DFT results

* Au6TaSb (space group P4/mmm, No. 123), on the lattice of TaPd6Sb: HSE C33 327.7 GPa, C44 34.94 GPa, Poisson's ratio (Hill) 0.461, longitudinal wave velocity of the polycrystalline aggregate 4.245 km s⁻¹, transverse wave speed c_T in a polycrystalline solid 1.142 km s⁻¹, θ_D^el 155.0 K
* stannite Ag2ZnSiSe4 (space group I-42m), -1.5% biaxial strain in the (001) plane: HSE lattice parameter a 5.506 Å, length of lattice vector c 12.71 Å, crystallographic density D_x 5.388 g/cc, mean NN distance 2.402 Å, shortest Ag–neighbor distance in the first coordination shell 2.654 Å, d_max from Ag to its first coordination shell 2.654 Å
* SrCaSTe (space group R3m, No. 160): MS1 conduction-band effective mass 0.41 m0
* rhombohedral NbKO3: DD-RSH-CAM calculated smallest direct gap 6.031 eV